Computed values

Calculations on Hg2SnGeP4 in I-4 with SCAN+rVV10 yield a formation energy of 0.0 eV per atom.
Calculations on TaMo3CN in Imm2 with OFR2 (remark: doubtful: it includes the strain energy of another functional's geometry) yield a formation energy of -0.4 eV per atom.
Calculations on Cd2HgSSe2 in P3m1 with r2SCAN+SOC yield a formation energy of -0.6 eV per atom.
With DFT-r2SCAN, we obtain for InGaPSb in R3m a formation energy of -0.2 eV per atom.
Calculations on the lanthanum copper telluride LaCuTe in P4/nmm with r2SCAN+SOC (remark: doubtful: it includes the strain energy of another functional's geometry) yield a formation energy of -0.8 eV per atom.
Calculations on TaGeSe2 in P-6m2 with DFT-r2SCAN yield a formation energy of -0.5 eV per atom.
With r2SCAN+rVV10, we obtain for CaPbTeBr2 in P2/m a formation energy of -1.6 eV per atom.
With DFT-HSE06, we obtain for intermetallic ZnZrRuRh in F-43m a formation energy of -0.7 eV per atom.
Calculations on intermetallic Y2PtAg in Fm-3m with WC yield a formation energy of -0.8 eV per atom.
With PET-OMat-S (machine-learned potential), we obtain for intermetallic MoWCo6 in Cmmm a formation energy of 0.0 eV per atom.
Calculations on Sr2SiO4 in I4/mmm with WC (remark: doubtful: it includes the strain energy of another functional's geometry) yield a formation energy of -2.9 eV per atom. Measurements on Sr2SiO4 (orthorhombic, Pnma) find a formation enthalpy of -2305 kJ/mol (298 K).
With WC, we obtain for ZnScInSSe3 in P1 a formation energy of -0.9 eV per atom.
With DFT (LDA), we obtain for intermetallic Zr2AuAg in P4/mmm a formation energy of -0.3 eV per atom.
Calculations on the strontium silver phosphide SrAgP in P-6m2 with DFT-PBEsol yield a formation energy of -0.8 eV per atom.
With DFT-PBEsol, we obtain for intermetallic Pt3Cd in Cmmm a formation energy of -0.2 eV per atom.
Calculations on intermetallic Sr2AgAl in Amm2 with BEEF-vdW yield a formation energy of -0.2 eV per atom.